Simulation summary

[r2SCAN+rVV10] bare Cu(100), reaction Ru(tmm)(CO)3 → Ru(tmm)(CO)2* + CO* (Ru(tmm)(CO)3 = tricarbonyl(trimethylenemethane)ruthenium) at a full inhibitor layer of (dimethylamino)trimethylsilane (bound by SiMe3(NMe2) → SiC5H14N* + ½ H2; 2.0 per nm²), 1.01 nm² cell: reacting Ru-C distance at the transition state = 2.92 Å, reacting C-Cu distance at the transition state = 2.98 Å